Calculated properties

Task: estimate the RPBE on rescaled PBEsol geometries result for the ledge along [001] on the (110)-oriented surface of Ir (space group Fm-3m, cubic) (no reconstruction, monolayer-high, from the (210) vicinal surface with 4.1 Å wide terraces) (remark: rough, as it depends on the slab's thickness; such dipoles came out smaller than the few measured ones).
Answer: dipole moment per step-edge period μ_step (positive for a work function decrease) -0.026 D

Task: estimate the r2SCAN+rVV10 result for clean Si0.5Ge0.5(100)-p(2×2) with asymmetric dimers after uptake of 8.2 Cl/nm² (1.23 nm² supercell) (remark: a rebuilt layer, which a real surface needn't reach; from a provisional projection; one random arrangement of the alloy).
Answer: arithmetic mean of the Cl-Si ICOHP over added Cl atoms bonded to 1 Si -7.10 eV and ICOBI bond index of the Cl–Si bonds, averaged over added Cl with Si coordination number 1 0.89

Task: estimate the r2SCAN ΔSCF on r2SCAN+rVV10 geometries result for a surface Hf atom (bonded to 4 O and 2 F, and to C of the adsorbate; 1.0 Å below the adsorbate-free surface's top heavy atom) beside intact adsorbed Ru(EtCp)2 on surface-fluorinated monoclinic HfO2(001) bearing 7.6 bridging fluorine atoms per square nanometer (surface coverage 0.95 nm⁻²) (remark: its lab check passed, but had no case like this; one of several forms of this termination; the surface is metastable, as it has a lower form; less sure for a transition metal in a compound).
Answer: initial-state term of ΔEB(Hf 4f7/2) relative to the substrate line -0.03 eV

Q: What does r2SCAN ΔSCF give for an O atom (bonded to 1 Nb at 1.80 Å and 1 Ru at 2.05 Å with an angle of 98°; bonded to the added Nb; 2.1 Å into the amorphous SiO2 from the electrode's outer plane) at Nb on Si's site (2.5 Å into the amorphous SiO2 from the electrode's outer plane) in a stack of amorphous SiO2 capacitor with Ru(0001) electrodes and 1.1 excess O atoms per nm² (remark: atoms' shifts narrowly missed their lab check; one small model of the interface)?
A: The O 1s core-level shift relative to the same atom in the defect-free structure is 0.46 eV.